At the r²SCAN with HSE06 band edges level, Pb on Ga's site in zinc-blende GaAs [F-43m] (in the growth that favours it most, with chemical potentials relative to the elements of -0.18 eV for Pb and -0.9 eV for Ga) (remark: not checked against measurements) shows a defect formation energy at the valence band maximum (q = +1) of 0.29 eV, a defect formation energy at the valence band maximum (q = 0) of 1.50 eV, a defect formation energy at the valence band maximum (q = -1) of 3.04 eV and an E_form (EF at midgap) of 0.97 eV.

At the r2SCAN level, nitrogen substituting for oxygen in amorphous indium zinc oxide with In:Zn = 1:1 (at an O site with original bond lengths of 1.97, 1.98 and 2.02 Å (Zn–O) and 2.21 Å (In–O)) (remark: a learned potential made the glass; not checked against measurements, and a related check on crystals missed; one site in one model) shows a (-1/+1) CTL above the VBM of 0.39 eV.

According to r²SCAN+rVV10//rev-vdW-DF2, solid Zr(C5H5)2(CH3Se)2 (CH3Se has SMILES C[Se-]) (molecular crystal, space group P41212, 4 formula units per primitive cell, hypothetical packing copied from the Hf analogue) (remark: the same calculation in rev-vdW-DF2 missed its lab check on differences between like compounds) has a vibrationless sublimation energy Δ_subE at 0 K of 127.9 kJ mol⁻¹ and a sublimation enthalpy at 298 K from the static energy with a −2RT correction of 123.0 kJ mol⁻¹.

At the scalar-relativistic r²SCAN level, an isolated neutral H–Cr atom pair (different orbitals for different spins, lowest state found) shows a net number of unpaired spins at a separation of 1.2 Å of 5 and a net number of unpaired spins at a separation of 1.3 Å of 5.

According to RPBE, O impurity at the Sigma 11 (113) symmetric tilt boundary about [1-10] in fcc Cu (area per solute atom of 0.85 nm²) (remark: the same calculation in r2SCAN missed its lab check) has an impurity segregation energy at the preferred site with respect to an interstitial position in bulk Cu (negative = exothermic) of -0.58 eV.

According to ωB97M-V//ωB97X-D3(BJ), the gas-phase dissociative electron attachment e⁻ + SnClI3 → SnClI2 + I⁻ (remark: not checked against measurements) has a thermochemical threshold at 0 K of -0.69 eV.

According to r²SCAN+rVV10, a previously adsorbate-free noncrystalline InGaZnO4 surface carrying 15.5 hydrogen adatoms per square nanometer (1.16 nm² surface cell) (remark: a rebuilt layer, which a real surface needn't reach; electrons probably enter the slab's conduction band, so it's sensitive to the cell and method; one patch of a glass that a learned potential made) has a vacuum-level shift ΔE_vac from the unmodified surface, with the slab-interior potential as reference of -0.62 eV.

At the LAK on r²SCAN geometries level, an O atom (neighbours Ga at 1.83 Å (which has 4 O), Zn at 1.94 Å (4 O), Zn at 2.02 Å (4 O); 3.4 Å from the defect) at an O vacancy (charge 0; the missing O was bonded to 1 Ga and 3 Zn; nearest metals Ga at 1.6 Å, Zn at 1.8 Å, Zn at 2.5 Å, Zn at 2.7 Å and Ga at 3.6 Å) in amorphous Ga-Zn oxide (Ga:Zn = 1:1) (remark: such values missed their lab check; a learned potential made the glass) shows a NQCC C_Q for ¹⁷O of 3.42 MHz and a ηQ of 0.58.

According to r²SCAN+rVV10, the band of the symmetric Si-C stretch of CH3 bonded to Si (one mode per cell) at the reacting site after the step SiMe3(NMe2) → SiMe3* + NMe2* on bare Si(100), with buckled dimers (p(2×2)) (1.2 nm² cell) (remark: not checked against measurements; this method's intensities are noisy on Si and Ge, and weak ones by twofold or more; the product may have lower forms) has an IR intensity per cell from the dynamic dipole normal to the surface of 2.3 km/mol.

According to ωB97M-V//ωB97X-D3(BJ), the gas-phase EI fragmentation pathway Rh(CO)2(NO) + e⁻ → [Rh(CO)2]⁺ + NO + 2e⁻ (remark: not checked against measurements; unsure, as CCSD(T) disagrees; a ground state's spin is unsure) has a thermochemical threshold at 0 K of 9.24 eV.

According to r²SCAN molecular dynamics, one impact of a neutral 42 eV Ar atom on graphite(0001) surface (incident along the normal, aimed at a point 0.1 Å from the highest C atom, on a line that passes 0.10 Å from C at the top and 1.36 Å from C at the top, slab at 0 K, depths below the host's highest atom, negative above it) (remark: one trajectory, not a mean) has a depth z of the projectile 0.9 fs into the simulation of -3.42 Å, a depth z of the projectile 5.5 fs into the simulation of -2.77 Å, a depth z of the projectile 10.1 fs into the simulation of -2.12 Å, a depth z of the projectile 15 fs into the simulation of -1.48 Å, a depth z of the projectile 19.8 fs into the simulation of -0.98 Å and a depth z of the projectile 22.3 fs into the simulation of -0.81 Å.

According to r2SCAN, the P atom at the [1-100]-axis symmetric tilt grain boundary on the (11-22) plane of hcp Ru (area per solute atom of 0.95 nm²) (remark: this method missed its lab check) has a ΔE_seg for the most stable segregation site, bulk Ru substitutional reference (negative = attractive) of -0.64 eV.

According to rev-vdW-DF2, the reaction CH3OH* → CH2OH* + H* on Mo(110) precovered with 7.1 F per nm² (1.12 nm² cell) (remark: this method missed its lab check on clean surfaces' barriers; the barrier may be too high, as the path starts above the reactants' lowest state; the layer rearranges into a higher form than its reference, and a lower one may exist) has an activation energy (Ea) relative to the adsorbed reactant state of 1.01 eV and a transition-state destabilisation relative to the clean surface, both energies referenced to the gas (positive = less stable) of 0.23 eV.

According to ωB97X-D3(BJ), the gas-phase silylation Al(CH3CH(CH3)O)(CH3)2 + Si2H6 → Al(SiH3)(CH3)2 + SiH3OCH(CH3)2 has a ΔS‡(298 K, 1 bar) relative to separated reactants on the singlet surface of -202.3 J/(mol K) and a ΔZPE‡ (singlet, relative to separated reactants) of 9.6 kJ mol⁻¹.

At the r²SCAN+rVV10 level, lanthanum and molybdenum co-doped tetragonal-phase ZrO2 (P42/nmc), at 6.25% and 3.12% of cation sites, respectively (σ = 0, single SQS configuration, Zr29La2MoO64) shows a mean Born dynamical charge of La of 4.29 e, a mean Born dynamical charge of Zr of 5.45 e, a mean Born dynamical charge of Mo of 5.83 e and a mean Born dynamical charge of O of -2.70 e.

At the r²SCAN+rVV10//rev-vdW-DF2 level, the reaction Co(Me-amd)2* → Co(Me-amd)* + Me-amd* on Co/Si-terminated CoSi(100) (Me-amd: N,N'-dimethylacetamidinate) (remark: the same calculation in rev-vdW-DF2 missed its lab check; the energy of spin polarization is rev-vdW-DF2's; may be bound too weakly, as this method favours another spin; the barrier may be far too high, as the path may not begin at the reactant's lowest pose; DFT didn't follow the whole path; the slab's lower magnetic state isn't used) shows an activation energy (Ea) relative to the adsorbed reactant state of 1.63 eV and a transition-state energy referenced to the vapour-phase reactant of -3.35 eV.